Task: estimate the DFT (r2SCAN) result for monoclinic SrAu4Ge2 (C2/m).
Answer: ħω_p 4.06 eV, Fermi-surface rms average of v_F 8.25 ×10⁵ m/s, ρ_0 × λ 25.8 ×10⁻¹⁶ Ω m², lowest plasma frequency ω_p 2.96 eV, largest principal value of ω_p 4.75 eV and product of bulk resistivity and mean free path (ρ_0λ) along the optimal axis 19.9 ×10⁻¹⁶ Ω m²

Task: estimate the DFT (r2SCAN) result for CaMgIr (Pnma).
Answer: ħω_p 3.17 eV, Fermi-surface rms average of v_F 4.18 ×10⁵ m/s, ρ_0 × λ 22.5 ×10⁻¹⁶ Ω m², lowest plasma frequency ω_p 3.09 eV, largest principal value of ω_p 3.26 eV and product of bulk resistivity and mean free path (ρ_0λ) along the optimal axis 21.3 ×10⁻¹⁶ Ω m²

Q: What does DFT (r2SCAN) give for orthorhombic Y6Mg5Ga (Cmmm)?
A: The ħω_p is 2.80 eV, the Fermi-surface rms average of v_F is 2.79 ×10⁵ m/s, the ρ_0 × λ is 18.9 ×10⁻¹⁶ Ω m², the lowest plasma frequency ω_p is 2.60 eV, the largest principal value of ω_p is 3.09 eV and the product of bulk resistivity and mean free path (ρ_0λ) along the optimal axis is 15.7 ×10⁻¹⁶ Ω m².

Q: What does DFT (r2SCAN) give for hexagonal Sc6MoSb2 (P-62m)?
A: The ħω_p is 1.12 eV, the Fermi-surface rms average of v_F is 1.76 ×10⁵ m/s, the ρ_0 × λ is 75.2 ×10⁻¹⁶ Ω m², the lowest plasma frequency ω_p is 0.87 eV, the largest principal value of ω_p is 1.23 eV and the product of bulk resistivity and mean free path (ρ_0λ) along the optimal axis is 63.0 ×10⁻¹⁶ Ω m².

Task: estimate the DFT (r2SCAN) result for tetragonal ordered BaIn0.5Ga3.5 (P-4m2).
Answer: ħω_p 3.96 eV, Fermi-surface rms average of v_F 7.47 ×10⁵ m/s, ρ_0 × λ 25.6 ×10⁻¹⁶ Ω m², lowest plasma frequency ω_p 2.59 eV, largest principal value of ω_p 4.50 eV and product of bulk resistivity and mean free path (ρ_0λ) along the optimal axis 20.7 ×10⁻¹⁶ Ω m²

Q: What does DFT (r2SCAN) give for trigonal La2Rh3PdSn2 (P3m1)?
A: The ħω_p is 4.18 eV, the Fermi-surface rms average of v_F is 5.23 ×10⁵ m/s, the ρ_0 × λ is 15.6 ×10⁻¹⁶ Ω m², the lowest plasma frequency ω_p is 3.17 eV, the largest principal value of ω_p is 4.61 eV and the product of bulk resistivity and mean free path (ρ_0λ) along the optimal axis is 13.5 ×10⁻¹⁶ Ω m².

Q: What does DFT (r2SCAN) give for cubic MnCuAuZn (F-43m)?
A: The ħω_p is 7.53 eV, the Fermi-surface rms average of v_F is 9.43 ×10⁵ m/s, the ρ_0 × λ is 8.99 ×10⁻¹⁶ Ω m² and the transport spin polarization P_t is 46 %.

Task: estimate the DFT (r2SCAN) result for Y3NiPt2Zn3 (P-62m).
Answer: ħω_p 4.01 eV, Fermi-surface rms average of v_F 3.96 ×10⁵ m/s, ρ_0 × λ 13.7 ×10⁻¹⁶ Ω m², lowest plasma frequency ω_p 3.26 eV, largest principal value of ω_p 5.19 eV and product of bulk resistivity and mean free path (ρ_0λ) along the optimal axis 8.16 ×10⁻¹⁶ Ω m²

Task: estimate the DFT (r2SCAN) result for Sc8PdAg2 (C2/m).
Answer: ħω_p 1.23 eV, Fermi-surface rms average of v_F 1.56 ×10⁵ m/s, ρ_0 × λ 54.7 ×10⁻¹⁶ Ω m², lowest plasma frequency ω_p 0.92 eV, largest principal value of ω_p 1.40 eV and product of bulk resistivity and mean free path (ρ_0λ) along the optimal axis 41.9 ×10⁻¹⁶ Ω m²

Q: What does DFT (r2SCAN) give for orthorhombic Nb3SiC (Cmcm)?
A: The ħω_p is 3.62 eV, the Fermi-surface rms average of v_F is 4.04 ×10⁵ m/s, the ρ_0 × λ is 17.1 ×10⁻¹⁶ Ω m², the lowest plasma frequency ω_p is 2.80 eV, the largest principal value of ω_p is 4.64 eV and the product of bulk resistivity and mean free path (ρ_0λ) along the optimal axis is 12.0 ×10⁻¹⁶ Ω m².

Task: estimate the DFT (r2SCAN) result for monoclinic Mg2Au6Sn (C2/m).
Answer: ħω_p 6.21 eV, Fermi-surface rms average of v_F 9.77 ×10⁵ m/s, ρ_0 × λ 13.2 ×10⁻¹⁶ Ω m², lowest plasma frequency ω_p 5.97 eV, largest principal value of ω_p 6.57 eV and product of bulk resistivity and mean free path (ρ_0λ) along the optimal axis 11.6 ×10⁻¹⁶ Ω m²

Task: estimate the DFT (r2SCAN) result for Ti9O2N4 (P-3c1).
Answer: ħω_p 2.70 eV, Fermi-surface rms average of v_F 2.73 ×10⁵ m/s, ρ_0 × λ 19.5 ×10⁻¹⁶ Ω m², lowest plasma frequency ω_p 2.61 eV, largest principal value of ω_p 2.87 eV and product of bulk resistivity and mean free path (ρ_0λ) along the optimal axis 17.0 ×10⁻¹⁶ Ω m²

Task: estimate the r2SCAN+rVV10 result for Ni2SnSe3 (R-3m).
Answer: ħω_p 3.53 eV, Fermi-surface rms average of v_F 4.68 ×10⁵ m/s, ρ_0 × λ 19.9 ×10⁻¹⁶ Ω m², lowest plasma frequency ω_p 3.43 eV, largest principal value of ω_p 3.74 eV and product of bulk resistivity and mean free path (ρ_0λ) along the optimal axis 19.1 ×10⁻¹⁶ Ω m²

Task: estimate the DFT (r2SCAN) result for monoclinic Nb3V5Ir4B8 (Pm).
Answer: ħω_p 3.30 eV, Fermi-surface rms average of v_F 3.02 ×10⁵ m/s, ρ_0 × λ 14.8 ×10⁻¹⁶ Ω m², lowest plasma frequency ω_p 2.30 eV, largest principal value of ω_p 3.94 eV and product of bulk resistivity and mean free path (ρ_0λ) along the optimal axis 10.5 ×10⁻¹⁶ Ω m²

Task: estimate the DFT (r2SCAN) result for Hf3InB (Pm-3m).
Answer: ħω_p 3.67 eV, Fermi-surface rms average of v_F 4.66 ×10⁵ m/s and ρ_0 × λ 17.1 ×10⁻¹⁶ Ω m²

Task: estimate the DFT (r2SCAN) result for tetragonal ordered Ti3Ga0.75Al0.25 (P4/mmm).
Answer: ħω_p 2.78 eV, Fermi-surface rms average of v_F 2.35 ×10⁵ m/s, ρ_0 × λ 16.0 ×10⁻¹⁶ Ω m², lowest plasma frequency ω_p 2.67 eV, largest principal value of ω_p 2.98 eV and product of bulk resistivity and mean free path (ρ_0λ) along the optimal axis 14.4 ×10⁻¹⁶ Ω m²

Q: What does DFT (r2SCAN) give for triclinic Sc3MgZr4 (P-1)?
A: The ħω_p is 2.02 eV, the Fermi-surface rms average of v_F is 1.82 ×10⁵ m/s, the ρ_0 × λ is 24.0 ×10⁻¹⁶ Ω m², the lowest plasma frequency ω_p is 1.72 eV, the largest principal value of ω_p is 2.31 eV and the product of bulk resistivity and mean free path (ρ_0λ) along the optimal axis is 19.4 ×10⁻¹⁶ Ω m².

Q: What does DFT (r2SCAN) give for orthorhombic Mg5GaSn6 (Cmmm)?
A: The ħω_p is 7.64 eV, the Fermi-surface rms average of v_F is 11.7 ×10⁵ m/s, the ρ_0 × λ is 10.5 ×10⁻¹⁶ Ω m², the lowest plasma frequency ω_p is 6.08 eV, the largest principal value of ω_p is 8.36 eV and the product of bulk resistivity and mean free path (ρ_0λ) along the optimal axis is 9.09 ×10⁻¹⁶ Ω m².

Q: What does DFT (r2SCAN) give for hexagonal Mg3PdCu2In3 (P-62m)?
A: The ħω_p is 5.99 eV, the Fermi-surface rms average of v_F is 8.81 ×10⁵ m/s, the ρ_0 × λ is 13.0 ×10⁻¹⁶ Ω m², the lowest plasma frequency ω_p is 5.87 eV, the largest principal value of ω_p is 6.23 eV and the product of bulk resistivity and mean free path (ρ_0λ) along the optimal axis is 12.0 ×10⁻¹⁶ Ω m².

Q: What does DFT (r2SCAN) give for hexagonal NbRhGa (P-62m)?
A: The ħω_p is 3.41 eV, the Fermi-surface rms average of v_F is 3.55 ×10⁵ m/s, the ρ_0 × λ is 17.3 ×10⁻¹⁶ Ω m², the lowest plasma frequency ω_p is 2.57 eV, the largest principal value of ω_p is 4.65 eV and the product of bulk resistivity and mean free path (ρ_0λ) along the optimal axis is 9.18 ×10⁻¹⁶ Ω m².

Task: estimate the DFT (r2SCAN) result for cubic La4Rh7Bi6 (Im-3m).
Answer: ħω_p 2.44 eV, Fermi-surface rms average of v_F 3.02 ×10⁵ m/s and ρ_0 × λ 25.7 ×10⁻¹⁶ Ω m²

Q: What does r2SCAN+rVV10 give for tetragonal Ca4Ni3Bi8 (P-4m2)?
A: The ħω_p is 4.92 eV, the Fermi-surface rms average of v_F is 6.45 ×10⁵ m/s, the ρ_0 × λ is 15.3 ×10⁻¹⁶ Ω m², the lowest plasma frequency ω_p is 1.45 eV, the largest principal value of ω_p is 5.93 eV and the product of bulk resistivity and mean free path (ρ_0λ) along the optimal axis is 10.8 ×10⁻¹⁶ Ω m².

Q: What does DFT (r2SCAN) give for tetragonal Sc2Rh5SiB2 (P4/mbm)?
A: The ħω_p is 3.22 eV, the Fermi-surface rms average of v_F is 5.15 ×10⁵ m/s, the ρ_0 × λ is 25.1 ×10⁻¹⁶ Ω m², the lowest plasma frequency ω_p is 1.36 eV, the largest principal value of ω_p is 5.24 eV and the product of bulk resistivity and mean free path (ρ_0λ) along the optimal axis is 9.73 ×10⁻¹⁶ Ω m².

Task: estimate the DFT (r2SCAN) result for monoclinic LiCa2RuO6 (P2_1/c).
Answer: ħω_p 1.25 eV, Fermi-surface rms average of v_F 1.33 ×10⁵ m/s, ρ_0 × λ 45.4 ×10⁻¹⁶ Ω m², lowest plasma frequency ω_p 1.12 eV, largest principal value of ω_p 1.36 eV and product of bulk resistivity and mean free path (ρ_0λ) along the optimal axis 41.0 ×10⁻¹⁶ Ω m²